MACE-MPA-0 (machine-learned potential) run on Na₃EuBi₂S₆ [#12] finished: min. optical phonon freq. at Γ (imag. as negative) = 40.83 cm⁻¹
DFT-PBEsol run on Ca₂MgNBi [#123] finished: min. optical phonon freq. at Γ (imag. as negative) = 86.03 cm⁻¹
DFT-r2SCAN run on Co2Fe3 [C2/m], -2.4% biaxial strain in the (001) plane finished: min. optical phonon freq. at Γ (imag. as negative) = 181.0 cm⁻¹
PET-OMat-S (machine-learned potential) run on W₂IrNi [#123] finished: min. optical phonon freq. at Γ (imag. as negative) = 111.7 cm⁻¹